DFT results

an isolated pair of neutral In and Te atoms (lowest electronic state found, relative to the separate atoms) was studied in scalar-relativistic Hartree-Fock (remark: not checked against measurements), where its interatomic potential at 0.8 Å equals 737.1 eV, its interatomic potential at 0.9 Å equals 474.2 eV, its interatomic potential at 1 Å equals 301.5 eV, its interatomic potential at 1.1 Å equals 192.0 eV, its interatomic potential at 1.2 Å equals 123.7 eV and its interatomic potential at 1.3 Å equals 80.80 eV.
the He–Fe pair (neutral atoms, isolated) (lowest-lying state found, measured from the free-atom dissociation limit) was studied in scalar-relativistic CCSD(T) (remark: not checked against measurements), where its interatomic potential at 1.2 Å equals 4.556 eV, its interatomic potential at 1.3 Å equals 3.359 eV, its interatomic potential at 1.4 Å equals 2.538 eV, its interatomic potential at 1.5 Å equals 1.924 eV, its interatomic potential at 1.6 Å equals 1.517 eV and its interatomic potential at 1.8 Å equals 1.008 eV.
Within scalar-relativistic r2SCAN, the He–Tc pair (neutral atoms, isolated) (lowest-lying state found, measured from the free-atom dissociation limit) (remark: not checked against measurements; r2SCAN's free Tc atom has a configuration that isn't the lowest in CCSD(T)) is found to have an interatomic potential at 1.2 Å of 6.810 eV, an interatomic potential at 1.3 Å of 4.455 eV, an interatomic potential at 1.4 Å of 3.078 eV, an interatomic potential at 1.5 Å of 2.310 eV, an interatomic potential at 1.6 Å of 1.743 eV and an interatomic potential at 1.8 Å of 0.943 eV.
Within scalar-relativistic r2SCAN, an isolated pair of neutral Y and Hg atoms (lowest electronic state found, relative to the separate atoms) (remark: not checked against measurements) is found to have an interatomic potential at 1.4 Å of 50.26 eV, an interatomic potential at 1.5 Å of 34.25 eV, an interatomic potential at 1.6 Å of 23.54 eV, an interatomic potential at 1.8 Å of 11.23 eV, an interatomic potential at 2 Å of 5.251 eV and an interatomic potential at 2.2 Å of 2.292 eV.
Within scalar-relativistic MP2, an isolated pair of neutral H and Ca atoms (lowest electronic state found, relative to the separate atoms) (remark: not checked against measurements; less sure, as one determinant describes the pair poorly) is found to have an interatomic potential at 0.8 Å of 18.14 eV.
the He–B pair (neutral atoms, isolated) (lowest-lying state found, measured from the free-atom dissociation limit) was studied in scalar-relativistic PBE0 (remark: not checked against measurements), where its interatomic potential at 2 Å equals 0.221 eV, its interatomic potential at 2.2 Å equals 0.112 eV, its interatomic potential at 2.4 Å equals 0.052 eV and its interatomic potential at 2.6 Å equals 0.021 eV.
an isolated pair of neutral Mn and Tc atoms (lowest electronic state found, relative to the separate atoms) was studied in scalar-relativistic MP2 (remark: not checked against measurements; less sure, as one determinant describes the pair poorly), where its interatomic potential at 1.6 Å equals 3.454 eV, its interatomic potential at 1.8 Å equals 2.732 eV and its interatomic potential at 2 Å equals 1.398 eV.
Within scalar-relativistic r2SCAN, the Li–Fe pair (neutral atoms, isolated) (lowest-lying state found, measured from the free-atom dissociation limit) (remark: not checked against measurements) is found to have an interatomic potential at 0.7 Å of 61.96 eV, an interatomic potential at 0.8 Å of 36.59 eV, an interatomic potential at 0.9 Å of 21.88 eV, an interatomic potential at 1 Å of 13.56 eV, an interatomic potential at 1.1 Å of 8.588 eV and an interatomic potential at 1.2 Å of 5.491 eV.
Within scalar-relativistic CCSD(T), an isolated pair of neutral Cl and Kr atoms (lowest electronic state found, relative to the separate atoms) (remark: not checked against measurements) is found to have an interatomic potential at 1.5 Å of 19.00 eV, an interatomic potential at 1.6 Å of 13.40 eV, an interatomic potential at 1.8 Å of 6.658 eV, an interatomic potential at 2 Å of 3.217 eV, an interatomic potential at 2.2 Å of 1.507 eV and an interatomic potential at 2.4 Å of 0.688 eV.
an isolated pair of neutral Rh and Re atoms (lowest electronic state found, relative to the separate atoms) was studied in scalar-relativistic LDA (remark: not checked against measurements), where its interatomic potential at 0.9 Å equals 385.8 eV and its interatomic potential at 1 Å equals 228.8 eV.
Within scalar-relativistic ωB97M-V, the H–W pair (neutral atoms, isolated) (lowest-lying state found, measured from the free-atom dissociation limit) (remark: not checked against measurements) is found to have an interatomic potential at 0.07 Å of 8086.5 eV, an interatomic potential at 0.1 Å of 4608.1 eV, an interatomic potential at 0.125 Å of 3158.5 eV, an interatomic potential at 0.15 Å of 2266.2 eV, an interatomic potential at 0.2 Å of 1262.3 eV and an interatomic potential at 0.25 Å of 764.4 eV.
Within scalar-relativistic MP2, an isolated pair of neutral Mn and Y atoms (lowest electronic state found, relative to the separate atoms) (remark: not checked against measurements; less sure, as one determinant describes the pair poorly) is found to have an interatomic potential at 0.7 Å of 528.1 eV and an interatomic potential at 2 Å of 2.362 eV.
Within scalar-relativistic r2SCAN, the Ge–Sn pair (neutral atoms, isolated) (lowest-lying state found, measured from the free-atom dissociation limit) (remark: not checked against measurements) is found to have an interatomic potential at 0.3 Å of 9712.0 eV, an interatomic potential at 0.35 Å of 6535.2 eV, an interatomic potential at 0.4 Å of 4612.6 eV, an interatomic potential at 0.45 Å of 3270.3 eV, an interatomic potential at 0.5 Å of 2331.3 eV and an interatomic potential at 0.6 Å of 1282.7 eV.
the K–Ba pair (neutral atoms, isolated) (lowest-lying state found, measured from the free-atom dissociation limit) was studied in scalar-relativistic Hartree-Fock (remark: not checked against measurements), where its interatomic potential at 0.25 Å equals 10799.1 eV, its interatomic potential at 0.3 Å equals 6995.7 eV, its interatomic potential at 0.35 Å equals 4727.9 eV, its interatomic potential at 0.4 Å equals 3335.4 eV, its interatomic potential at 0.45 Å equals 2438.0 eV and its interatomic potential at 0.5 Å equals 1823.8 eV.
Within scalar-relativistic r2SCAN, the S–Hf pair (neutral atoms, isolated) (lowest-lying state found, measured from the free-atom dissociation limit) (remark: not checked against measurements; lacks spin-orbit coupling, which matters here) is found to have an interatomic potential at 1.5 Å of 9.565 eV, an interatomic potential at 1.6 Å of 3.485 eV, an interatomic potential at 1.8 Å of -3.247 eV and an interatomic potential at 2 Å of -5.781 eV.
Within scalar-relativistic LDA, an isolated pair of neutral S and Ag atoms (lowest electronic state found, relative to the separate atoms) (remark: not checked against measurements) is found to have an interatomic potential at 1.2 Å of 39.58 eV, an interatomic potential at 1.3 Å of 24.28 eV, an interatomic potential at 1.4 Å of 14.33 eV, an interatomic potential at 1.5 Å of 7.783 eV, an interatomic potential at 1.6 Å of 3.480 eV and an interatomic potential at 1.8 Å of -1.065 eV.
the S–Xe pair (neutral atoms, isolated) (lowest-lying state found, measured from the free-atom dissociation limit) was studied in scalar-relativistic PBE0 (remark: not checked against measurements), where its interatomic potential at 2 Å equals 2.098 eV, its interatomic potential at 2.2 Å equals 0.819 eV, its interatomic potential at 2.4 Å equals 0.551 eV, its interatomic potential at 2.6 Å equals 0.610 eV, its interatomic potential at 2.8 Å equals 0.270 eV and its interatomic potential at 3 Å equals 0.108 eV.
Within scalar-relativistic r2SCAN, the Mo–Hg pair (neutral atoms, isolated) (lowest-lying state found, measured from the free-atom dissociation limit) (remark: not checked against measurements) is found to have an interatomic potential at 1.5 Å of 35.41 eV, an interatomic potential at 1.6 Å of 24.30 eV, an interatomic potential at 1.8 Å of 11.34 eV, an interatomic potential at 2 Å of 4.881 eV, an interatomic potential at 2.2 Å of 1.850 eV and an interatomic potential at 2.4 Å of 0.477 eV.
the As–Xe pair (neutral atoms, isolated) (lowest-lying state found, measured from the free-atom dissociation limit) was studied in scalar-relativistic Hartree-Fock (remark: not checked against measurements), where its interatomic potential at 2.2 Å equals 4.496 eV, its interatomic potential at 2.4 Å equals 3.215 eV, its interatomic potential at 2.6 Å equals 2.285 eV, its interatomic potential at 2.8 Å equals 1.398 eV, its interatomic potential at 3 Å equals 0.848 eV and its interatomic potential at 3.25 Å equals 0.449 eV.
Within scalar-relativistic r2SCAN, the Ge–Ag pair (neutral atoms, isolated) (lowest-lying state found, measured from the free-atom dissociation limit) (remark: not checked against measurements) is found to have an interatomic potential at 0.3 Å of 9306.6 eV, an interatomic potential at 0.35 Å of 6220.3 eV, an interatomic potential at 0.4 Å of 4357.0 eV, an interatomic potential at 0.45 Å of 3134.2 eV, an interatomic potential at 0.5 Å of 2229.6 eV and an interatomic potential at 0.6 Å of 1192.9 eV.
Within scalar-relativistic r2SCAN, the Fe–Re pair (neutral atoms, isolated) (lowest-lying state found, measured from the free-atom dissociation limit) (remark: not checked against measurements; lacks spin-orbit coupling, which matters here) is found to have an interatomic potential at 1 Å of 128.2 eV, an interatomic potential at 1.1 Å of 74.36 eV, an interatomic potential at 1.2 Å of 42.15 eV, an interatomic potential at 1.3 Å of 23.05 eV, an interatomic potential at 1.4 Å of 11.92 eV and an interatomic potential at 1.5 Å of 5.595 eV.
the C–Mn pair (neutral atoms, isolated) (lowest-lying state found, measured from the free-atom dissociation limit) was studied in scalar-relativistic r2SCAN (remark: not checked against measurements), where its interatomic potential at 1.4 Å equals -2.896 eV.
Within scalar-relativistic r2SCAN, an isolated pair of neutral Zn and La atoms (lowest electronic state found, relative to the separate atoms) (remark: not checked against measurements; r2SCAN's free La atom has a configuration that isn't the lowest in CCSD(T)) is found to have an interatomic potential at 1.6 Å of 15.22 eV, an interatomic potential at 1.8 Å of 7.145 eV, an interatomic potential at 2 Å of 3.179 eV, an interatomic potential at 2.2 Å of 1.133 eV, an interatomic potential at 2.4 Å of 0.115 eV and an interatomic potential at 2.6 Å of -0.355 eV.
the Ni–Se pair (neutral atoms, isolated) (lowest-lying state found, measured from the free-atom dissociation limit) was studied in scalar-relativistic ωB97M-V (remark: not checked against measurements), where its interatomic potential at 2 Å equals -2.615 eV.